Computed values

compound & space group & system & functional & computed band gap [eV] \\
\hline
gallium niobate (GaNbO$_{4}$) & C2/m, #12 & +0.75% biaxial strain in the (001) plane & HSE & 5.10 \\